{"compound": "clean Co(0001)", "system": "O atom (in ClMoO2; bonded to Mo, and to 2 Co of the surface) of the adsorbed product of the step MoO2Cl2 → MoO2Cl* + Cl*, surface coverage 1.19 nm⁻²", "method": "PBEsol ΔSCF on r2SCAN+rVV10 geometries", "remark": "not checked against measurements; the product may have lower forms", "O 1s binding energy shift relative to O bonded to Mo in gas-phase MoO2Cl2 (work function of the adsorbate-free surface added) [eV]": -2.72}